Simulation summary

r2SCAN+rVV10 gives the etch step *GaCl2 + *N + HF(g) + H2O(g) → *GaCl2-F + *N-H + H2O(g), where F is shared with Ga (HF splitting its H-F bond over GaCl2 and N, with H2O as the proton's relay) on GaN(0001), with three Cl for every four top Ga atoms (1.05 nm² cell) (remark: not checked against measurements; other bonds change too; the polar slab has an unscreened field; the product isn't quite the equation's) a reaction energy from the separated reactants to the separated products of 0.31 eV, a reaction energy from the separated reactants to the adsorbed products, before desorption of -0.67 eV and a desorption energy (E_des) of the gas-phase product of 0.98 eV.
PBEsol on HSE06 geometries predicts that Ga on As's site next to Zn on Ga's site in zinc-blende GaAs (F-43m) (charge 0, spin 1/2, about Cs symmetry, nucleus: As with 4 Ga at 2.46 to 2.48 Å, 3.77 Å from the atom with the most spin, mean of 2 alike) (remark: probably depends on the cell's size; the isotropic part lacks core polarization; in a test radical the isotropic part was over 25% off the all-electron value) has an isotropic part of the ⁷⁵As hyperfine interaction of 18.5 MHz and a ⁷⁵As anisotropic HFCC (A∥ − A_iso)/2 of 10.0 MHz.
LAK on r2SCAN geometries predicts that a Zn atom (bonded to 4 O; 3.80 Å from the defect) at an O vacancy with one H 3.2 Å away (charge -1; as H on metal; the missing O was bonded to 2 In, 1 Ga and 1 Zn; the metals nearest to the vacant site are Ga at 1.5 Å, In at 1.9 Å, In at 2.1 Å, Ga at 3.7 Å and In at 3.8 Å) in a-InGaZnO (In:Ga:Zn = 4:1:1) (remark: such values missed their lab check; a learned potential made the glass; it may ionize in a larger cell; metals trap two of the electrons, and in HSE06 such forms are almost never as stable as charge +1; includes a lasting rearrangement of the glass) has a C_Q(⁶⁷Zn) of 18.9 MHz.
RPBE predicts that W substituting for Al at the coincidence interface of Al3Sc(111) with Ta-terminated WC-type TaN(0001) (one solute atom per 0.87 nm², matched at 1:4 surface cells, rotated by 0°, TaN strained by -1.6% and -1.6%) (remark: the same calculation in r2SCAN missed its lab check; an idealized interface, with no sites tried inside the TaN; the conductor would break within itself first) has an effect of solute on work of separation, per solute atom, Rice-Wang (positive = cohesion-enhancing, negative = embrittling), TaN-side fracture surface carrying the solute of 1.59 eV.
LAK on r2SCAN geometries gives an O atom (bonded to 2 In and 2 Zn at 2.03 to 2.18 Å) in a-InGaZnO (In:Ga:Zn = 2:1:2) (defect-free, quenched sample 5) (remark: such values missed their lab check; a learned potential made the glass) a nuclear quadrupole coupling constant C_Q of ¹⁷O of -2.82 MHz.
r2SCAN ΔSCF on r2SCAN+rVV10 geometries gives a surface Si atom (bonded to 4 O, and to N of the adsorbate; 1.5 Å below the adsorbate-free surface's top heavy atom) beside intact adsorbed SiH2(NEt2)2 on SiO2 (amorphous, dried, strained and exposed Si, free OH: 1.4/nm²) (coverage 0.69 per nm²) (remark: its lab check passed, but had no case like this; one small patch, and a learned potential made the glass; the surface is metastable, as it has a lower form; at best metastable, as a reacted form is lower) a Si 2p3/2 core ionization energy (relative to the vacuum level of the surface with no adsorbate, calibrated using one experimental peak) of 109.02 eV, an EB(Si 2p3/2) − EB(substrate Si 2p3/2) of 0.21 eV, an initial-state Si 2p3/2 chemical shift referenced to the substrate signal of 0.68 eV and a final-state (screening) contribution to the Si 2p3/2 binding energy shift from the substrate line of -0.47 eV.
rev-vdW-DF2 gives the CsCl-type IrAl(110) / one sheet of graphene / CsCl-type IrAl(110) junction (listed from the bottom up, matched at 4:10:4 surface cells, strained by up to 1.4%, each crystal's close-packed rows turned from the last one's by 6° then 6°, taking the sheet's zigzag rows) (remark: the same calculation in r2SCAN missed its lab check; an idealized interface) a work of adhesion (between the graphene and the upper IrAl) of 0.38 J/m².
HSE06 ΔSCF on r2SCAN geometries gives F on O's site next to Zr on Sc's site in cubic Sc2O3 (Ia-3) (charge 0, on the Sc site with 6 O at 2.08 to 2.16 Å, atom: Zr with 5 O at 2.05 to 2.24 Å and 1 F at 2.64 Å, part of the defect) (remark: such values missed their lab check, which had only other elements) a Zr 3d XPS chemical shift vs. Zr on the Sc site (q = +1) of -2.16 eV.